Simulation summary

formula & space group & system & functional & remark & result \\
\hline
orthorhombic AsIn$_6$P$_2$Sb$_3$ & Pmm2 & neutral indium-site vacancy (site 2 of 6), cell size N$_{atoms}$ = 24 & DFT-LDA & - & theoretical gap between filled and empty levels 0.000 eV \\
trigonal Bi$_3$STe$_2$ & P-3m1 & chlorine dopant on a tellurium site (6-fold site), substituted fraction x = 1/12 & r2SCAN+D3(BJ) & - & theoretical gap between filled and empty levels 0.000 eV \\
cinnabar-type mercuric oxide & - & selenium dopant on a mercury site, substituted fraction x = 1/12 & B3LYP & - & theoretical gap between filled and empty levels 1.552 eV \\
monoclinic zirconium trisulfide & P2$_1$/m & silver dopant on a zirconium site, dopant: Ag, 12.5% & DD-PBE0 & - & theoretical gap between filled and empty levels 0.628 eV; net spin moment of the cell 1 μB; largest spin moment on one atom 0.162 μB \\
monoclinic Al$_3$GaN$_3$P & Cm & silicon dopant on a gallium site, substituted fraction x = 1/4 & HSE & - & theoretical gap between filled and empty levels 0.000 eV \\
beta-NaFeO2-type magnesium silicon nitride & - & antimony dopant on a magnesium site, dopant: Sb, 6.25% & DFT-LDA & - & theoretical gap between filled and empty levels 0.422 eV \\
hexagonal CuSe$_7$SiY$_3$ & P6$_3$ & neutral lithium interstitial, cell size N$_{atoms}$ = 24 & r2SCANh & - & theoretical gap between filled and empty levels 0.000 eV; net spin moment of the cell 1 μB; largest spin moment on one atom 0.143 μB \\
orthorhombic Ga$_2$GeO$_5$ & Pnnm & iron dopant on a germanium site, substituted fraction x = 1/4 & HSEsol & - & theoretical gap between filled and empty levels 1.825 eV; net spin moment of the cell 4 μB; largest spin moment on one atom 3.253 μB \\
chalcopyrite zinc tin arsenide & - & lead dopant on a tin site, substituted fraction x = 1/8 & SG4 & - & theoretical gap between filled and empty levels 0.000 eV \\
tetragonal AgCdCuGeSe$_4$ & I-4 & thallium dopant on a cadmium site, substituted fraction x = 1/4 & HSE & - & theoretical gap between filled and empty levels 0.000 eV \\
hexagonal AgBaBi & P6$_3$/mmc & - & HSE12 & - & theoretical gap between filled and empty levels 0.149 eV \\
orthorhombic cadmium titanate & Pmc2$_1$ & neutral titanium-site vacancy, cell size N$_{atoms}$ = 40 & HSE & - & theoretical gap between filled and empty levels 0.321 eV; net spin moment of the cell 4 μB; largest spin moment on one atom 0.745 μB \\
monoclinic AuOScSe & P2$_1$ & neutral scandium-site vacancy (site 2 of 2), cell size N$_{atoms}$ = 32 & DD-RSH-CAM & - & theoretical gap between filled and empty levels 0.000 eV \\
monoclinic Cd$_6$SSe$_2$Te$_3$ & Cm & antimony dopant on a tellurium site (site 2 of 3), dopant: Sb, 11.1% & DFT-LDA & - & theoretical gap between filled and empty levels 0.000 eV \\
B20 CoSi & P213 & Mo substituting for Co, 1 in 16 & HSE & - & theoretical gap between filled and empty levels 0.000 eV \\
InSiTe3 & P-31m & Ru substituting for Te, 16.7% Ru & DFT-LDA & - & theoretical gap between filled and empty levels 0.000 eV \\
stannite copper zinc germanium selenide & - & - & HSEsol & - & theoretical gap between filled and empty levels 0.750 eV \\
TaTe4 & C2/c & Re substituting for Ta, 1 in 6 & GGA-PBEsol & - & theoretical gap between filled and empty levels 0.000 eV \\
trigonal SbTe & P-3m1 & lithium dopant on an antimony site (site 2 of 3), substituted fraction x = 1/24 & HSE06+D3(BJ) & - & theoretical gap between filled and empty levels 0.000 eV \\
monoclinic As$_4$Ba$_3$Pt & C2/m & gold dopant on a platinum site, substituted fraction x = 1/5 & HSE & doubtful & theoretical gap between filled and empty levels 0.000 eV \\
triclinic As$_7$GaIn$_7$P & P1 & tellurium dopant on an arsenic site (site 5 of 7), substituted fraction x = 1/14 & vdW-DF3-opt1 & - & theoretical gap between filled and empty levels 0.000 eV \\
CdHg2SeTe2 & Cm & neutral Cd interstitial, 36-atom cell & r²SCAN & - & theoretical gap between filled and empty levels 0.000 eV \\
tetragonal Ge$_6$SiSn & I-4 & lead dopant on a germanium site (site 2 of 3), substituted fraction x = 1/24 & r2SCAN+rVV10 & - & theoretical gap between filled and empty levels 0.169 eV \\
monoclinic AsGa$_4$InSb$_4$ & Cm & - & HSE & - & theoretical gap between filled and empty levels 0.466 eV \\